Calculated properties

| Compound | System | Theory | Remark | Result |
|---|---|---|---|---|
| the reaction N2O* → N2* + O* on Ru(0001) precovered with 2.9 CH2CHCH2 per nm² | 1.02 nm² cell | harmonic transition-state theory on rev-vdW-DF2 | this method missed its lab check on clean surfaces' barriers | log10(k$_{f}$/s⁻¹) at 200 °C 11.8; log10(k$_{f}$/s⁻¹) at 300 °C 12.1; log10(k$_{f}$/s⁻¹) at 400 °C 12.3; log10 of the backward rate constant in site⁻¹ s⁻¹ at 300 °C and unit coverages -11.0; log10 of the reactive sticking probability at 300 °C, assuming no blocking by the layer 0.0 |
| the reaction NH3* + F* → NH2* + HF* on Ir(100) | - | harmonic transition-state theory on optB88-vdW//rev-vdW-DF2 | the same calculation in rev-vdW-DF2 missed its lab check on barriers; a lower minimum lies just before the saddle | log10 of the forward rate constant in s⁻¹ at 200 °C, per site at unit coverages 4.2; log10 of the forward rate constant in s⁻¹ at 300 °C, per site at unit coverages 5.5; log10 of the forward rate constant in s⁻¹ at 400 °C, per site at unit coverages 6.4 |